According to r2SCAN+U, Rb2CoFeO4 (C2) has a theoretical band-gap energy of 1.55 eV.

According to r2SCAN, LaCd3Bi3 (P63/mmc) has a heat of formation of -0.34 eV/atom.

At the PBE+U level, CsBiFe2O5 (P2/c) shows a theoretical band-gap energy of 2.44 eV.

According to r2SCAN, magnesium dihydride (I4₁/amd, tetragonal) has a ρ_calc of 1.30 g/cm3, an energy above the lowest-energy combination of other phases of 33 meV/atom and a cohesive energy per atom of 2.36 eV/atom. In the lab, MgH2 (P42/mnm) shows a density of 1.44 g/cm³ and a cohesive energy of 658.3 kJ/mol (298 K).

According to r2SCAN, HfZr₃CN₃ (Pm3̄m, cubic) has a heat of formation of -1.72 eV/atom.

According to HSE06, tetrafluorogermane (I4̄3m, cubic) has a theoretical minimum direct band gap of 8.32 eV.

According to PBEsol+DMFT at 600 K with a fixed double counting, paramagnetic, B2 TiCo (Pm-3m) (double counting: fixed, kelvin: 600) has a DMFT spectral gap in the paramagnetic state of 0.0 eV, a DMFT mass enhancement of 1.7, an electronic specific heat coefficient γ per formula unit from dynamical mean-field theory of 10.7 mJ/(mol K²), a maximum single-axis long-lived local moment of the paramagnetic phase from DMFT of 0.5 μ_B and a largest DMFT instantaneous local moment m_inst along the spin quantisation axis of 1.63 μ_B. As measured, TiCo (Pm-3m) has a band gap of 0 eV (a metal, no gap).

According to r2SCAN, Pt₄Sn₆As₃Te₃ (R3, rhombohedral) has a net magnetic moment μ of 0.00 Bohr magnetons per atom.